| formula | space group | system | method | remark | result |
|---|---|---|---|---|---|
| uncoated TiN(100) substrate | - | ordered monolayer of the thiol C6H5F9S (R-SH → RS* + ½ H2, R = 1H,1H,2H,2H-perfluorohexyl), areal density 3.74 nm⁻², 2-molecule supercell | rev-vdW-DF2 | - | tail gauche bond count 0 per cell; avg. no. of bonds to substrate 2 per molecule; average S(molecule)–Ti(surface) bond distance 2.63 Å |
| La-doped HfO₂/SiO₂ dielectric stack on the (001) surface of silicon | - | Si dangling bond (backed by two Si and one O) with added F (charge 0; 0.2 Å into the amorphous SiO2 from the Si/SiO2 interface at the channel's lower face; nearest its centre are F at 0.8 Å, Si at 0.8 Å and O at 2.0 Å) in a stack | PBEsol on HSE06 geometries | atoms' shifts narrowly missed their lab check; one small model of the interface | Si 2p ΔBE due to the defect (initial state, single atom, r = 3.9 Å from the defect centre) 0.03 eV; O 1s ΔBE due to the defect (initial state, single atom, r = 4.0 Å from the defect centre) -0.06 eV; mean defect-induced chemical shift of the silicon 2p binding energy (initial state, 3 atoms at 4.2 Å from the defect centre) 0.02 eV; Si 2p ΔBE due to the defect (initial state, single atom, r = 4.3 Å from the defect centre) 0.03 eV; initial-state contribution to the defect-induced O 1s binding-energy shift ΔEB of an individual atom 4.3 Å from the defect center (algebraically lower of 2 distinct shifts at that distance) -0.04 eV; initial-state contribution to the defect-induced O 1s binding-energy shift ΔEB of an individual atom 4.3 Å from the defect center (algebraically higher of 2 distinct shifts at that distance) 0.03 eV |
| Al₇BN₈ | Cm | Ce replacing B (CeB), atomically ordered alloy, each species in equilibrium with its pure elemental phase | rev-vdW-DF2 with HSE06 band edges | not converged with the cell's size; not checked against measurements | E_form (EF at midgap) -0.15 eV; stable charge state q at midgap EF 1 e |
| HZO | P2₁ | Pd replacing Hf (PdHf), ordered alloy | DFT (r2SCAN) | this charge state isn't settled | d_min(Pd–O), q = +2 1.94 Å; Pd off-site displacement, q = +2 0.50 Å; d_min(Pd–O), q = -2 2.02 Å; Pd off-site displacement, q = -2 0.30 Å |
| hafnium carbide | Fm-3m | interstitial Ti atom (Tiᵢ) | RPBE on r²SCAN geometries | not checked against measurements | heat of solution of Ti from bulk titanium 7.04 eV |
| gaseous Y(allyl)3 | - | name: tris(allyl)yttrium | binary-encounter-Bethe (BEB) theory on Hartree-Fock orbitals with an ωB97M-V threshold | not checked against measurements | Maxwellian electron-impact ionization rate coefficient at Te = 2 eV 1.7e-15 m³/s; Maxwellian electron-impact ionization rate coefficient at Te = 3 eV 9.4e-15 m³/s; Maxwellian electron-impact ionization rate coefficient at Te = 5 eV 4.7e-14 m³/s; Maxwellian electron-impact ionization rate coefficient at Te = 10 eV 2.1e-13 m³/s |
| α-cristobalite SiO₂(101) with a single-silanol density of 4.9 nm⁻² | - | reaction O-Zr(NEtMe)3* + H2S → O-Zr(NEtMe)2(SH)* + HNEtMe (co-reactant's ligand exchange; following O-H* + Zr(NEtMe)4 → O-Zr(NEtMe)3* + HNEtMe; the grafted Zr is bonded to one O and one OH of the surface), simulation box cross-sectional area: 1.63 nm2 | rev-vdW-DF2//r²SCAN+rVV10 | not checked against measurements | reactant adsorption energy (negative if bound) -0.48 eV; reaction energy from separated reactants to separated products -0.19 eV; E(separated products) − E(separated reactants) at the best site found -0.47 eV; E(adsorbed products before desorption) − E(separated reactants) -1.07 eV; E_des of the gas-phase product 0.88 eV |
| TiSi₂O₆ with an amorphous structure | - | one Cl2 molecule | transition-state theory on r²SCAN on r²SCAN+rVV10 geometries | not checked against measurements; a learned potential made the glass; for the intact gas, which may also react with the glass; uncertain by an order of magnitude or more; a real film may be far more permeable; in some cells counted from a lower form of the glass, or a lower path may be missing | log10 permeability in mol/(m s Pa) at 200 °C (dilute-gas limit, median of 5 cells) -41.2; log10 permeability in mol/(m s Pa) at 400 °C (dilute-gas limit, median of 5 cells) -33.8; log10 permeability in mol/(m s Pa) at 900 °C (dilute-gas limit, median of 5 cells) -26.1 |
| gaseous Hf(NiPr2)(OMe)3 | - | name: (diisopropylamido)trimethoxohafnium | ωB97M-V//ωB97X-D3(BJ) | not checked against measurements; the ion is at best metastable | adiabatic EA -0.74 eV; vertical detachment energy (VDE) of the anion 0.37 eV |
| fluorinated (110) face of rutile-phase SnO₂ carrying 9.3 fluorine atoms per square nanometer | - | reaction Sn* + 4 F* + 3 CH3OH(g) → Sn vacancy + SnF(OCH3)3(g) + 3 HF(g) at a top Sn atom (originally bonded to 5 O and 1 F), periodic surface cell, 1.29 nm² in area | HSE06-D3(BJ)//r²SCAN+rVV10 | r2SCAN+rVV10 missed its lab check on which materials etch; sensitive to the slab's thickness; the last uptake includes an O atom's return to its site | ΔE_overall per atom removed 6.49 eV |
| cyclopenta-1,3-diene adsorbed on Al-terminated Ni₂Al₃(10-11) | - | - | rev-vdW-DF2 | - | shortest C–Al bond length between adsorbate and surface 2.09 Å; max. C-C bond length (adsorbate) 1.56 Å |
| otherwise H-covered Ge(001)-2×1 | - | gain peak (mostly the symmetric Ge-H stretch of GeH3 bonded to Ge) in the infrared difference spectrum (after less before, reacting groups only, field normal to the surface, 20 cm-1 line width) of the step Ge2H6(g) → GeH3* + GeH3* (at the two atoms of one dimer (bare Ge and bare Ge)), 2.6 nm² cell | r²SCAN+rVV10 | not checked against measurements; the product may have lower forms | IR intensity gain per cell, expressed as a single line of equal peak height 60 km/mol |
| Er-doped polar orthorhombic Hf₀.₅Zr₀.₅O₂ (Pca2₁) with Er on 6.25% of cation sites and charge-compensating vacancies on 1.56% of O sites | - | epitaxial constraint: polar phase (111), biaxial strain 0%, orientation of lowest energy for this phase, 1 SQS, Hf₁₅Zr₁₅Er₂O₆₃ | DFT (r2SCAN) | not checked against measurements | relative energy with respect to the ferroelectric Pca2_1 film 0.0 meV per formula unit |
| β-Si3N4(0001) with 6.0 NH2 and 6.0 NH per nm² | - | reaction N-AlEt2* + N2H4 → N-AlEt(NHNH2)* + C2H6 (co-reactant's ligand exchange; following N-H* + AlEt3 → N-AlEt2* + C2H6; the grafted Al is bonded to one N and two NH2 of the surface), 1.50 nm² cell | transition-state theory on rev-vdW-DF2//r²SCAN+rVV10 | r2SCAN+rVV10 missed its lab check on barriers; a higher saddle may lie on the way | log10(k/s⁻¹) from the adsorbed state at 100 °C -6.0; log10(k/s⁻¹) from the adsorbed state at 200 °C -2.0; log10(k/s⁻¹) from the adsorbed state at 300 °C 0.6; log10(k/s⁻¹) from the adsorbed state at 400 °C 2.4 |
| iridium oxide | P4₂/mnm | rutile-type, [010] shear of (001) planes, otherwise stress-free | DFT (r2SCAN) | run without spin, though a magnetic state lies lower at the highest stress | Cauchy shear stress τ under 1.4% shear deformation 1.64 GPa; Cauchy shear stress τ under 3.5% shear deformation 4.10 GPa; Cauchy shear stress τ under 7% shear deformation 8.21 GPa; Cauchy shear stress τ under 10.5% shear deformation 12.3 GPa; Cauchy shear stress τ under 14% shear deformation 16.5 GPa; Cauchy shear stress τ under 17.5% shear deformation 20.6 GPa |
| wurtzite AlN | P63mc | Ir on Al's site, charge +1, spin 1/2, about C1 symmetry, nucleus: Al with 4 N at 1.87 to 1.88 Å, 3.25 Å from the atom with the most spin | hybrid DFT (HSE06) | the isotropic part lacks core polarization | aluminum-27 A-tensor principal value closest to zero 15.6 MHz; intermediate-magnitude principal component of A(²⁷Al) 16.0 MHz; largest-magnitude principal value of the ²⁷Al hyperfine tensor 22.0 MHz |
| Cl/Ru(0001) at a coverage of 15.9 atoms/nm² | - | recoil ejection of Cl from the surface, 3.496 eV Cl recoil perpendicular to and away from the surface, outermost site, 1 Cl–Ru surface bond, cell area 0.76 nm², 0 K, one run | r²SCAN molecular dynamics | - | force on Cl at 13.69 fs (positive back toward the surface) 1.85 eV/Å; force on Cl at 25.8 fs (positive back toward the surface) 1.90 eV/Å; force on Cl at 43.33 fs (positive back toward the surface) 1.33 eV/Å; force on Cl at 68.72 fs (positive back toward the surface) 0.67 eV/Å; force on Cl at 98.86 fs (positive back toward the surface) 0.31 eV/Å; force on Cl at 134.59 fs (positive back toward the surface) 0.11 eV/Å |
| reaction Rh(CH2CHCHCH2)(Cp)* → Rh(CH2CHCHCH2)* + (Cp)* on Rh(211) precovered with 11.2 H per nm² | - | slab area 1.78 × 10⁻¹⁴ cm² per cell | harmonic transition-state theory on RPBE//rev-vdW-DF2 | may be too fast, as any rise to the separated fragments isn't counted | log₁₀ of the forward rate constant kf (s⁻¹) at 200 °C 10.8; log₁₀ of the forward rate constant kf (s⁻¹) at 300 °C 11.3; log₁₀ of the forward rate constant kf (s⁻¹) at 400 °C 11.6; log10 γ (reaction probability per gas-phase collision with the surface, no blocking by the layer, 300 °C) -6.8 |
| amorphous GaZnO_x (Ga/Zn = 2/1) | - | Ga atom (with a share of the trapped electrons; neighbours O at 1.84, 1.85 and 1.95 Å; nearest metal Ga at 2.43 Å; 1.62 Å from the defect) at an O vacancy (charge 0; the missing O was bonded to 2 Ga and 2 Zn; nearest metals Ga at 1.6 Å, Ga at 1.8 Å, Zn at 2.5 Å, Zn at 2.6 Å and Zn at 2.8 Å) | r²SCAN ΔSCF | not checked against measurements; a learned potential made the glass | gallium 2p core-level binding energy minus its mean value in the film without defects -0.66 eV |
| molybdenum disulfide | - | recoiling S atom, 2H, bonded to 3 Mo, 150 atoms at 0 K, r2SCAN+rVV10 lattice, kick [0.7 0.3 -1 0.48], 31° off bond, 0.8 Å impact parameter with the S atom 4.4 Å ahead | r²SCAN molecular dynamics | not checked against measurements | E_stored (relaxed defects, E_PKA = 51.4 eV) 6.17 eV |
| amorphous In-Ga-Zn oxide (In:Ga:Zn = 2:1:2) | - | O atom (bonded to 2 In, 1 Ga and 1 Zn; 3.39 Å from the defect) at an O vacancy holding one H (charge -1; as H on metal; the missing O was bonded to 3 In and 1 Ga; nearest metals Ga at 1.8 Å, In at 2.2 Å, In at 2.4 Å, In at 2.5 Å and Ga at 3.4 Å) | DFT (r2SCAN) | not checked against measurements; a learned potential made the glass; it may ionize in a larger cell; metals trap two of the electrons, and in HSE06 such forms are almost never as stable as charge +1; without the cell's charged background, about 0.2 eV higher per unit of positive charge; with the core hole its sign may differ | initial-state O 1s core-level binding energy shift relative to the O average in the defect-free film 0.63 eV; change in the atom's initial-state O 1s binding energy on introducing the defect 0.18 eV |
| cubic yttrium oxide | - | Co replacing Y (CoY), Y site, CN = 6 (O), d_avg = 2.28 Å, M = 3 μB (q = -1), 2 μB (q = -2), metastable at q = -1 | DD-r²SCAN | a lower electronic state was found; one vibration describes it poorly; the host also self-traps holes; such values missed their lab check | FWHM at 0 K of the luminescence from hole capture by a centre of charge -2 0.45 eV |
| ZnTe (F-43m) at a substitutional As doping level of 5.6×10²⁰ cm⁻³ (Te-site dopant fraction x = 3.12%) | - | non-SOC calculation, ordered array of charge-neutral dopants, undoped r2SCAN+rVV10 cell parameters | LAK on r²SCAN geometries | not checked against measurements | hole Fermi energy measured down from the top of the valence band 0.153 eV; conduction band minimum relative to the Fermi level 2.231 eV |
| adsorbate-free GaSb(110) | - | etch step HF(g) → F (on 1 Ga) + H (on 1 Sb) (HF splitting its H-F bond, starting over Ga and Sb), simulation box with 1.58 nm² in-plane area | r²SCAN+rVV10 | charges from the smooth valence density | atoms-in-molecules charge on the reacting gallium atom in the transition structure 0.34 e; atoms-in-molecules charge on the reacting antimony atom in the transition structure -0.25 e; atoms-in-molecules charge on the reacting fluorine atom in the transition structure -0.73 e; atoms-in-molecules charge on the reacting hydrogen atom in the transition structure 0.20 e |